Computed values

* conversion of the ring species cyclo[C(CHCH3)CHCHCHCH]* to cyclo[C(CHCH2)CHCHCHCH]* with release of H* onto Mo(110): optB88-vdW//rev-vdW-DF2 (remark: the same calculation in rev-vdW-DF2 missed its lab check) activation barrier from the adsorbed reactant 0.41 eV, energy of the transition state relative to the gas-phase reactant -3.09 eV
* H2O on hydroxylated wz-ZnO(0001) with 5.6 nm⁻² bridging OH, coverage 0.92 per nm², intact: RPA+rSE@PBEsol//r²SCAN+rVV10 (remark: not checked against measurements; the slab has an unscreened polarization field; a bond of the surface opens) adsorption energy (negative if bound) -1.02 eV
* amorphous form of In2O3, O atom (bonded to 4 In at 2.07 to 2.26 Å), defect-free, quenched sample 4: HSE06 on r²SCAN geometries (remark: such values missed their lab check; a learned potential made the glass) quadrupole coupling C_Q of ¹⁷O -1.95 MHz
* gas-phase reaction SiH3(NEt2) → SiH2 + HNEt2: transition-state theory on ωB97M-V//PBE0-D3(BJ) (remark: not checked against measurements) log10 of the high-pressure rate constant in s⁻¹ (200 °C) -17.3, log10 of the high-pressure rate constant in s⁻¹ (300 °C) -11.9, log10 of the high-pressure rate constant in s⁻¹ (400 °C) -8.2
* Al substituting for Ru in amorphous Ru80P20, mean over sites: DFT-r2SCAN (remark: a learned potential made the glass) Bader charge of Al 2.03 e, Bader volume of Al 5.4 Å³, magnetic moment of Al 0.0 μB, distance from Al to its nearest atom 2.51 Å
* Si (elemental silicon) (Fd-3m), extrinsic stacking fault (ESF) on (111): DFT-r2SCAN (remark: not checked against measurements) fault energy 41.8 mJ/m², fault energy before relaxation 46.1 mJ/m²
* CH3CCHC adsorbate on the Co/Si-terminated CoSi(100) facet: rev-vdW-DF2 (remark: this method missed its lab check) formation energy (against CH4(g) and H2(g)) 4.12 eV
* clean tungsten (110) surface, Mo(CO)6 adsorbed on a full inhibitor layer of butylamine (bound by BuNH2 → C4H10N* + ½ H2; 6.1 per nm²), less one molecule per cell,, 1.48 nm² cell: transition-state theory on r²SCAN+rVV10 (remark: not checked against measurements; it binds more strongly between the inhibitors; rates may be too high at low temperature; with estimated vibrations) log10 of the rate constant of molecular desorption in s⁻¹ (150 °C) 12.9
* hydrolytic cleavage of the Si-Si bond of SiH2(OH)-SiH2F in liquid water (cluster model for Si), 3 further explicit waters, in pure water, associative path: r²SCAN-D4/SMD//B3LYP-D4 (remark: this method missed its lab check) Gibbs energy barrier at 25 °C (largest rise from the reactants or any minimum reached first) 98.3 kJ/mol, log10 of the Eyring rate per bond in s⁻¹ (25 °C, in pure water) -4.4
* amorphous indium-zinc oxide (1:3 In:Zn), Zn atom (bonded to 4 O; 2.52 Å from the defect) at an O vacancy holding one H (charge +1; as H on metal; the missing O was bonded to 4 Zn; nearest metals Zn at 1.7 Å, Zn at 2.0 Å, Zn at 2.4 Å, Zn at 2.6 Å and Zn at 3.4 Å): DFT-r2SCAN (remark: not checked against measurements; a learned potential made the glass; includes a lasting rearrangement of the glass; without the cell's charged background, about 0.2 eV higher per unit of positive charge; with the core hole its sign may differ) initial-state Zn 1s binding-energy shift (relative to its element's mean in the defect-free film) 0.49 eV, initial-state Zn 1s binding-energy shift (relative to the same atom without the defect) 0.57 eV
* interstitial O at the Σ5 (210)[001] symmetric tilt grain boundary in fcc Cu, one O atom per 0.14 nm² of boundary, pulled along its normal at 0 K with the lateral lattice held, 30-site bicrystal 3.6 Å across at its narrowest with boundaries 12 Å apart, strain counted from the clean bicrystal's length, tension positive: DFT-PBEsol (remark: a rearranged structure's, as it has already given way in part) normal stress (at 9% strain) 6.1 GPa, normal stress (at 12% strain) 10.3 GPa, normal stress (at 13.5% strain) 12.0 GPa, normal stress (at 14.25% strain) 12.7 GPa
* amorphous In-Ga-Zn-O (In:Ga:Zn = 3:1:1), O atom (neighbours In at 2.10 Å (which has 5 O), In at 2.16 Å (4 O), In at 2.26 Å (6 O), In at 2.45 Å (6 O); 2.27 Å from the defect) at an O vacancy (charge +2; the missing O was bonded to 3 In; nearest metals In at 2.1 Å, In at 2.2 Å, In at 2.3 Å, In at 3.2 Å and In at 3.3 Å): LAK on r²SCAN geometries (remark: such values missed their lab check; a learned potential made the glass) quadrupole coupling C_Q of ¹⁷O 2.81 MHz, field-gradient asymmetry η 0.52
* CCN* on Si-terminated IrSi(011) (setting with b < a < c): rev-vdW-DF2 (remark: this method missed its lab check) formation energy (against CH4(g), NH3(g) and H2(g)) 4.52 eV
* third intermediate in the aqueous cleavage of the Si-N bond of Si(NH2)2F-NH2 (a cluster model of silicon nitride) by acid hydrolysis with H3O⁺, 3 further explicit waters, etchant at 1 mol/L, associative path; at this point: adduct: ωB97M-V/SMD//B3LYP-D4 Si-N Wiberg bond order (bond to the leaving group) 0.41, intrinsic atomic orbital charge on the central Si 1.82 e, intrinsic atomic orbital charge on the leaving N -0.77 e, Si-O Wiberg bond order (new bond) 0.62
* AlN (aluminium nitride) (P6_3mc), brittle cleavage on a (10-10) plane containing an interstitial lithium layer, wurtzite structure, 1.62 Li per nm² or 1 per 4 primitive cells of the plane, neutral cell, cut between atomic planes 1.79 Å apart, with Al and N outermost on both sides: DFT-r2SCAN rigid separation energy (rigidly separated, far apart) 4.963 J/m²
* cyclo-C(CHCH3)CHCHCHCH adsorbed on Ru(10-11): rev-vdW-DF2 (remark: this method missed its lab check) adsorption energy (negative if bound) -3.98 eV, formation energy (against CH4(g) and H2(g)) 4.30 eV
* isolated Co⁰–Pt⁰ atom pair, lowest electronic state found, relative to the separate atoms: scalar-relativistic LDA (remark: not checked against measurements; lacks spin-orbit coupling, which matters here) interaction energy (1.6 Å apart) 2.268 eV, interaction energy (1.8 Å apart) -2.943 eV, interaction energy (2 Å apart) -4.516 eV
* HfO2 (Pca2₁) doped with Ce at 3.12% of the cation sublattice, stress-free, one quasi-random Hf31CeO64 cell: DFT-r2SCAN lattice constant a 5.257 Å, lattice constant b 5.044 Å, lattice constant c 5.074 Å
* alpha-quartz silicon(IV) oxide, N atom occupying an O lattice site, net spin 2 μB at charge +1 and 1 μB at charge 0: DFT-r2SCAN (remark: from an extrapolated curve; such values missed their lab check) relaxation energy (charge +1, from the geometry of charge 0) 1.03 eV, Huang Rhys factor (charge +1, from the geometry of charge 0) 21
* reaction CH2CHCCH2* + O* → CH2CCHCH* + OH* on the Ir(111) surface: rev-vdW-DF2 (remark: not checked against measurements) reaction energy (each species adsorbed separately) 0.31 eV
* bare C54-phase TiSi2(001), reaction MoCl5 → MoCl5* (between the inhibitors) at a full inhibitor layer of butylphosphonic acid (bound by BuPO3H2 → PC4H10O3* + H*; 3.8 per nm²), 1.57 nm² cell: optB88-vdW//r²SCAN+rVV10 (remark: not checked against measurements; the slab has a lower form) reaction energy (from the separated reactants to the adsorbed products) -1.69 eV
* dissociative electron ionisation of an isolated HCOOH molecule giving neutral HOCH, O⁺ and 2 outgoing electrons, parent molecule: formic acid: B2GP-PLYP-D3(BJ)//ωB97X-D3(BJ) (remark: this method's mean absolute error is over its lab check's limit) thermochemical threshold energy at 0 K 21.19 eV
* amorphous gallium-zinc oxide (1:5 Ga:Zn), Ga atom (bonded to 4 O at 1.83 to 1.90 Å) (the higher in coupling of 2 such), defect-free, quenched sample 2: DFT-r2SCAN (remark: such values missed their lab check; a learned potential made the glass) quadrupole coupling C_Q of ⁷¹Ga 10.4 MHz, field-gradient asymmetry η 0.22
* polar orthorhombic Hf0.5Zr0.5O2 whose cation sites are 6.25% Y and 6.25% Gd, with 3.12% of the O sites vacant to compensate, stress-free, one quasi-random Hf14Zr14Y2Gd2O62 cell: DFT (LDA) (remark: not checked against measurements) mean optical permittivity 5.16
* aqueous conversion of [Ni(SO4)2(H2O)4]²⁻ (octahedral, triplet, ligand bound by 2 sulfuryl O) to [Ni(SO4)2(H2O)3]²⁻ (octahedral, triplet, ligand bound by 3 sulfuryl O), balanced by liquid water; ligand, in any protonation state: sulfate: r²SCAN-D4/SMD//B3LYP-D4 with no outer waters (remark: not checked against measurements) standard Gibbs energy change at 25 °C 10.4 kJ/mol
* β-trisilicon tetranitride (P6_3/m), C interstitial defect, charge 0, spin 1, about Cs symmetry: PBEsol on HSE06 geometries net spin on all the C atoms 0.14 electrons, net spin on all the N atoms 1.64 electrons, net spin on all the Si atoms 0.22 electrons
* amorphous InGaZnO4 (cooled at 270 K/ps), O atom (bonded to 1 In and 3 Ga at 1.88 to 2.46 Å), defect-free, quenched sample 4: LAK on r²SCAN geometries (remark: such values missed their lab check; a learned potential made the glass) quadrupole coupling C_Q of ¹⁷O 3.48 MHz
* Ti (titanium) (P6_3/mmc), vacancy-mediated migration of Co, on Ti's site, paired with a vacancy of Ti: optB86b-vdW on r²SCAN geometries (remark: not checked against measurements; a lower path may be missing) migration barrier (within the (001) plane) 0.75 eV, upper bound on the migration barrier (in all three dimensions) 0.75 eV, top of the highest hop in which the guest moves (above the lowest guest-vacancy pair) 0.75 eV
* ZrO2:B (Pca2₁, 6.25% cation-site substitution, 1.56% of O sites vacant for charge balance), stress-free, one quasi-random Zr30B2O63 cell, uniform polarization reversal through the tetragonal structure: DFT-r2SCAN (remark: not checked against measurements; the saddle didn't fully converge; the tetragonal structure is distorted) switching barrier 66.4 meV per formula unit
* a Si dangling bond (backed by three Si) with added Cl near the interface of Al2O3 on Si(001), 0.9 Å into the Si from interface 1, the upper (001) face of Si against Al2O3: DFT-r2SCAN (remark: one site in one model; one charge is only metastable; a lower structure may be missing; the passivant also bonds to other atoms; the same calculation in HSE06 missed its lab check) transition level above valence band of Si (0/-1) 1.02 eV
* an O vacancy in amorphous In-Ga-Zn oxide (In:Ga:Zn = 4:1:1), 174-atom sample no. 4: DFT-HSE06 (remark: a learned potential made the glass; not checked against measurements; the RPA puts such levels lower in energy; corrected for the glass's own relaxation) transition level below conduction band (+2/0, between each charge's most stable site) -0.77 eV
* reaction SiN(CH3)2* → N(CH3)2* + Si* on Si-terminated tetragonal MoSi2(112): optB88-vdW//rev-vdW-DF2 (remark: the same calculation in rev-vdW-DF2 missed its lab check; no saddle, as the path falls straight to the products; the top lies below the separated reactants or products) energy of the proposed path's top above the adsorbed reactant -0.09 eV